| crystal | symmetry | system | functional | remark | defect formation energy [eV] |
|---|---|---|---|---|---|
| HfIrRhSn | I-4m2 | $\mathrm{Vac_{Sn}}^{0}$, 32-atom supercell, elemental reference states | SevenNet-l3i5 (machine-learned potential) | doubtful: it relaxed to a cell whose proportions differ from the given one's by over 8% | 0.8 |